Simulation summary

With DFT (PBEsol), we obtain for a freestanding sheet of AlB<sub>3</sub>N<sub>2</sub>P<sub>2</sub> (ε<sub>biax</sub> = -1.5% in plane) an average nearest-neighbor distance of 1.604 angstrom, an out-of-plane distance between the outermost atoms of 3.501 angstrom, a minimum first-shell distance around B of 1.393 angstrom and a longest B–neighbour distance in the first coordination sphere of 1.668 angstrom. With DFT (PBEsol), we obtain for hafnium zirconium titanium silicide (HfZrTi<sub>2</sub>Si<sub>8</sub>) (C222) (sheared by +1.2% between the [100] and [001] axes) an average nearest-neighbor distance of 2.583 angstrom, a minimum first-shell distance around Ti of 2.607 angstrom and a longest Ti–neighbour distance in the first coordination sphere of 2.879 angstrom. With DFT (PBEsol), we obtain for cesium titanium fluoride (Cs<sub>2</sub>TiF<sub>6</sub>) (P-3m1) (biaxially strained by +1.5% in the (0001) plane, cell otherwise fixed) an average nearest-neighbor distance of 2.164 angstrom, a minimum first-shell distance around Cs of 3.160 angstrom and a longest Cs–neighbour distance in the first coordination sphere of 3.257 angstrom. Calculations on strontium zirconium titanium oxide (Sr<sub>2</sub>ZrTiO<sub>6</sub>) (P4/mmm) (in the Ca<sub>2</sub>ZrTiO<sub>6</sub> lattice) with DFT (PBEsol) yield an average nearest-neighbor distance of 2.115 angstrom and an average of the 12 shortest interatomic distances from the Sr site of 2.815 angstrom. With rev-vdW-DF2, we obtain for Sn8SSe7 (Pm) (on the lattice of Ge8SSe7) an average nearest-neighbor distance of 2.699 angstrom and an average of the 3 shortest interatomic distances from the Sn site of 2.734 angstrom. Calculations on ReNbS<sub>2</sub>Te<sub>2</sub> (Pmn2<sub>1</sub>) (biaxially strained by +2.4% in the (001) plane, cell otherwise fixed) with r2SCAN+D3(BJ) yield an average nearest-neighbor distance of 2.536 angstrom, a minimum first-shell distance around Nb of 2.422 angstrom and a longest Nb–neighbour distance in the first coordination sphere of 2.917 angstrom. Calculations on LaNi<sub>5</sub> intermetallic (P6/mmm) (in the LuNi<sub>5</sub> lattice) with DFT (PBEsol) yield an average nearest-neighbor distance of 2.443 angstrom and an average of the 18 shortest interatomic distances from the La site of 2.967 angstrom. Calculations on Be (P6<sub>3</sub>/mmc) (biaxially strained by +1.6% in the (0001) plane, cell otherwise fixed) with DFT (PBEsol) yield an average nearest-neighbor distance of 2.214 angstrom, a minimum first-shell distance around Be of 2.214 angstrom and a longest Be–neighbour distance in the first coordination sphere of 2.295 angstrom.